Simulation summary

Ta8Sn (space group #139), (110) surface plane, 6.9 Å film by HSE06 -> WF 4.89 eV